Calculated properties

According to DFT (PBEsol), Cs2HgSiSe4 in I-42m, no. 121 has a softest optical mode frequency at q = 0 (negative if unstable) of 33.06 1/cm, an average high-frequency dielectric constant of 5.571 and a long-wavelength refractive index n_∞ averaged over polarisation directions of 2.360.
According to hybrid DFT (HSE06), Ca2GaSi3 in Pmm2, no. 25 has an enthalpy of formation of -0.35 eV per atom.
At the r2SCAN+D3(BJ)-ATM level, cadmium monosulfide in R3m, no. 160 shows a calculated lowest direct band-gap energy E_dir of 1.628 eV. Experimentally, CdS (hexagonal, P63mc) has a band gap of 2.42 eV.
At the DFT (r2SCAN) level, PdAlTe4 in C2/m, no. 12 (-1.6% isotropic strain within the (001) plane) shows a distance from Te to its farthest first-shell neighbor of 2.781 angstrom.
According to DFT (r2SCAN), ordered AlP0.5As0.5 in P-4m2, no. 115 (under uniaxial strain of -1.2% in the [001] direction) has a volume of 21.5 Å³ per atom.
According to DFT (PBEsol), Lu2InSn3O6 in C2/m, no. 12 (-2% isotropic strain within the (010) plane) has a calculated band gap of 0.00 eV.
According to DFT (r2SCAN), ScBi3S6 in R-3, no. 148 has an ε(0) of 32.9.
According to hybrid DFT (HSE06), LuZn2In in Fm-3m, no. 225 has a calculated band gap of 0.00 eV.
According to DFT (r2SCAN), ZrNiCuAl in F-43m, no. 216 (+0.75% isotropic strain within the (001) plane) has a softest optical mode frequency at q = 0 (negative if unstable) of 116.9 1/cm.
According to hybrid DFT (HSE06), LiZn2GaSe4 in I-42m, no. 121 has a calculated lowest direct band-gap energy E_dir of 2.696 eV.
At the DFT (PBEsol) level, Ga2SbSe4 in I4/m, no. 87 shows a calculated band gap of 0.00 eV.
At the SG4 level, LiCuSe in F-43m, no. 216 shows a volume of 15.8 Å³ per atom.
At the DFT-LDA level, Cd4HgSSe4 in R3m, no. 160 (+1.6% isotropic strain within the (0001) plane) shows a volume of 26.7 Å³ per atom.
At the rVV10 level, Bi4Te4SeS in P2/m shows an enthalpy of formation of -0.31 eV per atom.
At the MACE-MPA-0 (machine-learned potential) level, PtPd2Tl in C2/m, no. 12 shows a volume of 17.4 Å³ per atom.
According to SCAN+rVV10, Pt3SeS5 in R3, no. 146 has a volume of 19.1 Å³ per atom.
At the DFT (PBEsol) level, Pb3SnS4 in C2/m, no. 12 shows a volume of 25.2 Å³ per atom.
At the MACE-MPA-0 (machine-learned potential) level, NaLa2CsTe4 in P2/m, no. 10 shows a B_0 of 21 GPa.
At the hybrid DFT (HSE06) level, TaMoCN in Pmn21, no. 31 (fixed TaNbCN cell) shows a N(E) within ~0.2 eV of E_F of 0.298 states/eV per atom.
According to hybrid DFT (HSE06), ScGaAl2N4 in Cmmm, no. 65 (pressure: 12 GPa) has a calculated lowest direct band-gap energy E_dir of 3.594 eV.
According to DFT (r2SCAN), YZrB4 in P6/mmm, no. 191 ((2,2) superlattice) has an enthalpy of formation of -0.86 eV per atom.
According to PET-OMat-S (machine-learned potential), BaSrCaFeO5 in Imm2, no. 44 (pressure: 4 GPa) (remark: without LO-TO splitting) has an ω_max(Γ) of 599 1/cm.
At the B3LYP level, Ca4AsSeSCl in I-4m2, no. 119 (under uniaxial strain of +0.5% in the [100] direction) shows a calculated band gap of 2.66 eV.
According to hybrid DFT (HSE06), Mg2VO4 in C2/m, no. 12 has an enthalpy of formation of -2.65 eV per atom.